Computed values

hydroxylated monoclinic HfO2(-111) surface (2.3 terminal OH/nm², 2.3 bridging OH/nm²), surface Hf atom (bonded to 6 O, and to Cl of the adsorbate; 1.9 Å below the adsorbate-free surface's top heavy atom; one of 2 alike) beside intact adsorbed SnCl4, coverage 0.76 per nm² by PBEsol ΔSCF on r2SCAN+rVV10 geometries (remark: its lab check passed, but had no case like this; its calibration, in a metal, may not carry over; a bond of the surface opens; less sure for a transition metal in a compound) → core-level Hf 4f7/2 binding energy (from the vacuum level of the adsorbate-free surface, calibrated to one measured line) 20.96 eV
an As vacancy near the interface of Al2O3 on As-terminated GaAs(001), 3.6 Å into the GaAs from interface 1, the upper As-terminated (001) face of GaAs against Al2O3, at a site bonded to 4 Ga by TASK (remark: one site in one model; a metastable level in HSE06; includes a wider rearrangement of the stack; the defect moves or rebonds away from this site; the same calculation in HSE06 missed its lab check) → transition level above valence band of GaAs (+1/0) 0.40 eV
hexagonal zirconium boride in P6/mmm, No. 191, interstitial Na diffusion by PBEsol on r2SCAN geometries (remark: not checked against measurements; may not be converged with the cell's size) → solution energy at the highest saddle (against bulk Na) 12.31 eV
TiFI3 + HF → TiF2I2 + HI (gas-phase protonolysis) by r2SCAN-D4//ωB97X-D3(BJ) (remark: the same calculation in ωB97M-V missed its lab check on transition metals' reaction enthalpies) → reaction enthalpy at 298 K -38.8 kJ/mol
O vacancy near the interface of SiO2 on the polar faces of GaN, 1.1 Å into the amorphous SiO2 from interface 2, the N face, (000-1), of GaN against SiO2, total charge 0, reaction: Si-Si + HF → Si-F + H-Si by DFT (r2SCAN) (remark: one path at one site in one model; not checked against measurements) → reaction energy (final less initial state) -0.01 eV
amorphous InZnO_x (In/Zn = 1/2), O atom (bonded to 2 In and 2 Zn; 3.11 Å from the defect) at an O vacancy holding one H (charge -1; as H on metal; the missing O was bonded to 4 Zn; nearest metals Zn at 1.6 Å, Zn at 1.6 Å, Zn at 1.8 Å, Zn at 2.1 Å and Zn at 3.3 Å) by DFT (r2SCAN) (remark: such values missed their lab check; a learned potential made the glass; it may ionize in a larger cell; metals trap two of the electrons, and in HSE06 such forms are almost never as stable as charge +1) → quadrupole coupling C_Q of ¹⁷O -2.08 MHz, field-gradient asymmetry η 0.38
product complex (PC) for the ligand exchange RhCl3(g) + BBr3(g) → RhBrCl2(g) + BBr2Cl(g), singlet by PBE0-D3(BJ)//ωB97X-D3(BJ) (remark: not checked against measurements; a ground state's spin is unsure) → enthalpy at 298 K relative to the separated reactants -124.2 kJ/mol
hydroxylated α-cristobalite SiO2(101) (single silanols, 4.9 OH/nm²), band of the rock of CH3 bonded to Si (mixed with the antisymmetric Si-C stretch of CH3 bonded to Si; the 2nd highest in wavenumber of 3 such; 2 modes per cell) at the reacting site before the step O-SiMe3* + ZnEt2 → O-ZnEt* + SiMe3Et (earlier: SiMe3(NMe2) binds at O-H and loses NMe2 as HNMe2), 1.6 nm² cell by DFT (PBEsol) (remark: not checked against measurements; rough, from few k-points) → infrared intensity (per cell, summed over both in-plane directions) 97 km/mol
sinoite (disilicon dinitride oxide), interstitial Zr diffusion, path: the lowest for long-range travel along one line, charge +2 by hybrid DFT (HSE06) (remark: not checked against measurements) → migration barrier 1.29 eV, migration volume (positive if pressure raises the barrier) 3.5 Å³
pristine Al(111), band of the Mo-C stretch of C bonded to Mo and O (one mode per cell) at the reacting site after the step Mo(CO)6 → Mo(CO)5* + CO*, 1.1 nm² cell by rev-vdW-DF2 (remark: the product may have lower forms) → mean length of the stretching bonds 2.033 Å
short-circuited W(110)/Pca2_1-Hf0.5Zr0.5O2(001)/W(110) heterostructure, 8 cation planes thick, ordered alloy, bcc W strained to fit the film, abrupt single-domain model, polarization counted from cubic fluorite, with Pt in place of the metal of the electrode's first plane at its top interface, polarized toward the top interface, planes counted from the interface that the polarization points away from by r2SCAN+rVV10 (remark: not checked against measurements; an electrode reconstructed) → density of states at the Fermi level in cation plane 1 0.080 per eV per cation, density of states at the Fermi level in cation plane 2 0.0041 per eV per cation, density of states at the Fermi level in cation plane 3 0.00019 per eV per cation, density of states at the Fermi level in cation plane 4 1.6e-05 per eV per cation, density of states at the Fermi level in cation plane 5 5.9e-05 per eV per cation, density of states at the Fermi level in cation plane 6 0.00068 per eV per cation
a shorted capacitor of tetragonal (P4mm) BaTiO3 (001) on SrO-ended SrRuO3(001) and under TiN(001), 17 cation planes thick, ending in TiO2, cubic perovskite SrRuO3 and rock-salt TiN strained to fit the film, abrupt single-domain model, polarized away from the top interface by TASK on r2SCAN+rVV10 geometries (remark: not checked against measurements; the top electrode is strained by up to 6.1%; sensitive to the k-mesh; sensitive to spin; a band edge is near the Fermi level in r2SCAN+rVV10, so carriers may spill into the film) → out-of-plane electric field in the film (negative if it opposes the polarization) 0.1 MV/cm
CoCl2(10-14) slab with one more CoCl2 unit, reaction Co(CO)2* + 2 Cl* → CoCl2(CO)2(g) at the added Co atom (originally bonded to 4 Cl), 1.49 nm² cell by HSE06-D3(BJ)//r2SCAN+rVV10 (remark: not checked against measurements; another spin state is close in energy) → desorption energy of the etch product 1.55 eV
cubic ordered In0.25Al0.75P in P-43m, No. 215, point defect Re_Al, an ordered alloy, with the pure elements as reservoirs by r2SCAN with HSE06 band edges (remark: not checked against measurements) → formation energy with Fermi level in mid gap 3.38 eV, most stable charge with Fermi level in mid gap 0.00 e
one substitutional zirconium atom on the molybdenum sublattice 4.6 Å beneath the Mo/Si-terminated (110) facet of tetragonal-phase MoSi2 by BEEF-vdW on rescaled rev-vdW-DF2 geometries (remark: the same calculation in rev-vdW-DF2 missed its lab check on pure metals) → substitution energy (Zr taken from solid Zr, Mo returned to solid Mo) 1.07 eV
gaseous Ag(O2CH), name: (formato)silver by binary-encounter-Bethe (BEB) theory on G0W0 levels//ωB97X-D3(BJ) (remark: not checked against measurements) → total electron-impact ionization cross section at 10 eV 0.0186 Å², total electron-impact ionization cross section at 12 eV 0.420 Å², total electron-impact ionization cross section at 15 eV 1.51 Å², total electron-impact ionization cross section at 20 eV 3.83 Å², total electron-impact ionization cross section at 30 eV 7.15 Å², total electron-impact ionization cross section at 50 eV 10.2 Å²